Computed values

AuCoSn6 in R-3, Al substituting for Co (Al_Co), 1 in every 4 substituted by r2SCAN-L → DOS near E_F (about ±0.4 eV) 0.472 states/eV per atom
Ni8PtV2 in C2/m by PBEsol → cell parameter a 12.82 Å, length of lattice vector b 3.549 Å, unit-cell parameter c 5.573 Å, calculated density 10.39 g/cm3, mean nearest-neighbour distance 2.448 Å, β angle of the conventional unit cell 104.9 deg
(100)-oriented AlB2N2P surface in I-4m2, 8.9 Å thick layer by PET-OMat-S (machine-learned potential) → surface formation energy 1.29 J/m2
Al15Fe9O32 in C2/m by HSE06 (remark: not the ground state) → largest atomic spin magnetic moment 4.097 Bohr magnetons
Si4CGe3 in Pmm2, Pb substituting for Si (site 8 of 8), 6.25% Pb by r2SCAN → DOS near E_F (about ±0.4 eV) 0.094 states/eV per atom
Sr2Cu2Zn in Immm, (100) surface, 8.5 Å film by PBEsol → surface formation energy 0.78 J/m2
H2INa3, (100)-oriented film, thickness: approx. 9 Å, indexing: ordered cell, substitution: Ag for outermost Na by HSE06 → calculated min. direct gap 3.500 eV
(11-20)-oriented AlBaMgPd surface in R3m, 4.5 Å thick layer by PBEsol → vacuum work function 3.20 eV
AlMoRu in I4mm by PBEsol → Debye temperature derived from elastic moduli 516.0 K
TiCoP in Pnma, (010) surface, 3.5 Å film by r2SCAN → mean nearest-neighbour distance 2.275 Å, film thickness measured between the outermost atomic centers 2.248 Å, shortest interatomic distance 2.224 Å
(111)-oriented GaMg3 surface in Pm-3m, 5.0 Å thick layer by PBEsol → surface formation energy 0.65 J/m2
HfO9Sr3V2 in P-3m1 by PBEsol → DOS near E_F (about ±0.4 eV) 0.267 states/eV per atom, degree of spin polarisation around E_F 35.00 %, largest atomic spin magnetic moment 0.665 Bohr magnetons
CrRbSe2 in P-3m1 by optB86b-vdW+U+SOC → directionally averaged hole effective mass (harmonic mean) 0.484 m_e, largest atomic spin magnetic moment 3.259 Bohr magnetons, maximum absolute m_orb over all atomic sites 0.003 Bohr magnetons
HfPTi in P31m, Mn substituting for Hf (Mn_Hf), 1 in every 9 substituted by r2SCAN+rVV10 → DOS near E_F (about ±0.4 eV) 0.672 states/eV per atom, degree of spin polarisation around E_F 3.39 %, total magnetic moment per cell 4.539 Bohr magnetons, largest atomic spin magnetic moment 3.873 Bohr magnetons
Co3Cu2 in Cm, neutral N in an interstitial position (N_i), supercell of 30 atoms, under copper-rich conditions by r2SCAN → E_f 0.72 eV
As3In6P2Sb in P1, neutral P vacancy (V_P) (site 2 of 2), relative to the pure elements, supercell of 24 atoms by PET-OMat-S (machine-learned potential) → E_f 1.96 eV